Simulation summary

When a neutral Ti-on-Al antisite in LaTiAlGe2 (space group I-4m2) (25-atom cell) is calculated with DFT-r2SCAN, the average outward breathing displacement of the defect's nearest neighbours is -0.003 Å and the max. displacement of host atoms is 0.043 Å. We ran DFT-HSE06 on a neutral S vacancy (site 2 of 4) in Mg3Zn3S4Se2 (space group Cm) (36-atom cell) and found that its average outward breathing displacement of the defect's nearest neighbours is -0.236 Å and its max. displacement of host atoms is 0.436 Å.